First-principles data

Zn2Ba2As2O (space group I4/mmm, No. 139) / r²SCAN / near-Fermi-level density of states (DOS, window half-width ≈ 0.2 eV) 0.191 states/eV per atom